Computed values

Calculations on N bound to the Al vacancy in trigonal Al3Ni2 [#164] (lowest-energy Al site, N coordinated by 4 Al, one Ni atom moved from its own sublattice to the Al sublattice) with r2SCAN yield an energy quantum of the softest of the three localised nitrogen vibrations with the host held fixed of 53 meV, a ħω_2 of N in the frozen host (ω1 ≤ ω2 ≤ ω3) of 53 meV and a ħω_max of the three N modes (fixed host) of 78 meV.
With r2SCAN, we obtain for N trapped at a vacancy of C in W2C [P-31m] (the lowest of the inequivalent C sites, N next to 6 W) an energy quantum of the softest of the three localised nitrogen vibrations with the host held fixed of 59 meV, a ħω_2 of N in the frozen host (ω1 ≤ ω2 ≤ ω3) of 71 meV and a ħω_max of the three N modes (fixed host) of 71 meV.